Calculated properties

Task: estimate the SCAN result for orthorhombic MgLaCd (space group Cmcm) (remark: doubtful: it includes the strain energy of another functional's geometry).
Answer: formation enthalpy -0.31 eV per atom